{"formula": "IrPtZn4Si2", "sg": "P-6m2, No. 187", "case": "Mössbauer signal from 193Ir nuclei", "xc": "r²SCAN", "isomer shift against Ir metal (Ir) [mm/s]": 0.36}
{"formula": "HfTi2Ir2In3", "sg": "Amm2, No. 38", "case": "Mössbauer signal from 193Ir nuclei", "xc": "r²SCAN", "isomer shift against Ir metal (Ir) [mm/s]": 1.42}